| Compound | Symmetry | Functional | Result |
|---|---|---|---|
| KMgPO4·H2O | Pmn21 | HSE | computed direct band gap 6.97 eV |
| (01-12)-oriented CaMn2Nb3O9 surface | P3c1 | r²SCAN | surface energy 1.13 J m-2 |
| SrCu2O4 | Fmmm | HSE06+D3 | mean atomic volume 13.5 Å³/atom |
| beta-potassium silyl | - | HSE | computed direct band gap 2.83 eV |